CCSD(T)//ωB97X-D3(BJ) run on formation of MoO2(SiHCl2)Cl from MoO2Cl2 and SiHCl via gas-phase insertion (remark: the same calculation in ωB97M-V missed its lab check on transition metals' reaction enthalpies; a species has a lower, rearranged form) finished: enthalpy of reaction at 298 K = -164.7 kJ/mol
LAK on r2SCAN geometries run on amorphous indium gallium zinc oxide with an atomic ratio of In:Ga:Zn = 2:1:1, In atom (bonded to 6 O; 2.50 Å from the defect) at interstitial H (charge +1; as a hydroxyl; nearest metals In at 2.5 Å, In at 2.5 Å, Ga at 2.5 Å, Ga at 2.5 Å and In at 2.9 Å) (remark: such values missed their lab check, which had only other elements; a learned potential made the glass) finished: ¹¹⁵In C_Q = 299 MHz